tetragonal SrAg₂GaSn (space group I4mm, #107) | DFT-HSE06 (remark: without LO-TO splitting) | highest zone-center phonon frequency: 174 cm⁻¹
wurtzite ZnS (space group P63mc), +1.5% shear strain between [0001] and [1-100] | DFT-r2SCAN | energy relative to the unstrained cell: 0.406 meV/atom | shear stress: 0.444 GPa
Nb2RuCu (space group Fm-3m) | DFT-r2SCAN | volume: 15.5 Å³ per atom
rhombohedral YZrAs₂ (space group R3̄m, #166) | optB88-vdW | computed band gap: 0.00 eV
trigonal CsPbInCl₆ (space group P312, #149) | AM05 | formation energy: -1.33 eV per atom
monoclinic Ac₄N₂O₃ (space group C2/m, #12) | DFT-PBEsol | bulk modulus: 79 GPa
V2MoAl (space group Ama2) | DFT-r2SCAN | density: 6.594 g/cm³ | mean distance to the nearest neighbour: 2.453 Å | lattice constant a: 4.870 Å | lattice constant b: 6.718 Å | lattice constant c: 6.922 Å | mean distance from the V site to its 14 nearest neighbours: 2.811 Å
orthorhombic WRh (space group Pmma, #51), (010) biaxial strain, ε = -1.2% | DFT-r2SCAN | volume: 14.4 Å³ per atom
trigonal Be₃Zn₅S₈ (space group P3m1, #156) | DFT-PBEsol | lowest optical phonon at the zone centre (negative if imaginary): 38.30 cm⁻¹ | mean electronic relative permittivity: 5.799 | lattice thermal conductivity across the c axis at 300 K: 20.66 W/(m K) | mean lattice thermal conductivity at 300 K with a single isotope of each element: 19.83 W/(m K) | long-wavelength refractive index (mean over directions): 2.408 | birefringence (extraordinary less ordinary index): 0.038
trigonal Fe₇Al₂ (space group P3̄m1, #164), P = 9 GPa | DFT-HSE06 | computed band gap: 0.00 eV
tetragonal Li₂TlPO₄ (space group I4̄2m, #121) | DFT-r2SCAN | lattice constant a: 5.260 Å | lattice constant c: 7.225 Å | density: 5.204 g/cm³ | mean distance to the nearest neighbour: 1.837 Å
monoclinic PdGeS₄ (space group C2/m, #12) | TASK | computed smallest direct gap: 1.232 eV
hexagonal HgZn₂S₃ (space group P6₃mc, #186) | DFT-PBEsol (remark: doubtful) | mean electronic relative permittivity: 7.307 | mean lattice thermal conductivity at 300 K: 3.060 W/(m K) | lattice thermal conductivity across the c axis at 300 K: 3.754 W/(m K) | lattice thermal conductivity along the c axis at 300 K: 1.673 W/(m K) | mean lattice thermal conductivity at 300 K with a single isotope of each element: 3.165 W/(m K) | long-wavelength refractive index (mean over directions): 2.703
TiPdB (space group P-3m1) | DFT (LDA) | computed band gap: 0.00 eV
Pt2Fe5Pd (space group I4/mmm) | PET-OMat-S (machine-learned potential) | formation energy: -0.11 eV per atom
Rb5NaS2Te (space group P4/mmm) | DFT (LDA) | formation energy: -1.00 eV per atom
hexagonal Co₃Si (space group P6₃/mmc, #194), (101̄0) biaxial strain, ε = +3% | DFT (LDA) | volume: 10.2 Å³ per atom
tetragonal CoAl₃ (space group P4/mmm, #123) | BEEF-vdW (remark: without LO-TO splitting) | highest zone-center phonon frequency: 315 cm⁻¹
trigonal Ga₃AsSb₂ (space group P3m1, #156), at the lattice parameters of Al₃AsSb₂ | DFT-r2SCAN | mean distance to the nearest neighbour: 2.566 Å | mean distance from the Ga site to its 4 nearest neighbours: 2.608 Å
tetragonal K₅PS (space group P4/mmm, #123) | evGW@r2SCAN | computed band gap: 1.94 eV
cubic Cs₂SrCdCl₆ (space group Fm3̄m, #225) | DFT-r2SCAN (remark: doubtful: two programs disagree under PBEsol) | hole mass (harmonic mean over directions): 1.898 m_e
Y2InP (space group R-3m) | DFT-PBEsol | mean Fermi velocity: 4.625 10⁵ m/s | shear modulus (Hill average): 31.62 GPa | Young's modulus (Hill average): 81.55 GPa | elastic constant C11: 116.9 GPa | elastic constant C12: 34.15 GPa | elastic constant C13: 45.67 GPa
cubic SrTiIrGa (space group F4̄3m, #216) | PBEsol+DMFT | largest lasting moment of a d shell in the paramagnet: 0.000 μB | largest instantaneous moment of a d shell: 1.677 μB
tetragonal ZrPd₂Zn (space group I4/mmm, #139) | DFT-PBEsol | density of states within about 0.2 eV of the Fermi level: 0.697 states/eV per atom | mean Fermi velocity: 1.758 10⁵ m/s | shear modulus (Hill average): 46.04 GPa | Young's modulus (Hill average): 126.4 GPa | elastic constant C11: 185.7 GPa | elastic constant C12: 158.3 GPa
chalcopyrite magnesium germanium arsenide | DFT (LDA) | volume: 24.1 Å³ per atom
RuO2 (space group P42/mnm), +3% biaxial strain in the (110) plane | DFT (LDA) | density of states within about 0.2 eV of the Fermi level: 0.626 states/eV per atom | energy relative to the unstrained cell: 38.56 meV/atom | mean in-plane stress, positive in tension: 19.68 GPa
monoclinic Na₂In₂TeSe₃ (space group C2, #5), at the lattice parameters of Ag₂In₂TeSe₃ | DFT (LDA) | computed band gap: 1.37 eV
orthorhombic HfZr₂Rh₆Ga₃ (space group Immm, #71), P = 2.5 GPa | DFT-HSE06 | volume: 15.2 Å³ per atom
trigonal Sc₂Ir₃Zn (space group P3̄m1, #164) | DFT-r2SCAN | density of states within about 0.2 eV of the Fermi level: 0.305 states/eV per atom | Drude plasma energy (mean over directions): 5.941 eV | Drude plasma energy (in the basal plane): 5.919 eV | Drude plasma energy (along c): 5.984 eV | resistivity times mean free path, ρλ (mean over directions): 12.09 10⁻¹⁶ Ω m² | resistivity times mean free path, ρλ (in the basal plane): 12.14 10⁻¹⁶ Ω m²
K2TiRuO6 (space group Fm-3m) | PBEsol+DMFT | largest lasting moment of a d shell in the paramagnet: 0.790 μB | largest instantaneous moment of a d shell: 1.847 μB | mass enhancement of the quasiparticles: 1.562
monoclinic In₃Al₃P₅As (space group Cm, #8) | DFT-r2SCAN | lowest optical phonon at the zone centre (negative if imaginary): 59.01 cm⁻¹
tetragonal Nb₆Mn₄AgPd (space group I4/mmm, #139) | optB86b-vdW | formation energy: -0.07 eV per atom